In₃GaSe₂S₂ in Pm, monoclinic, nanosheet, number of layers: 1 by rev-vdW-DF2 → cleaving energy 0.25 J/m^2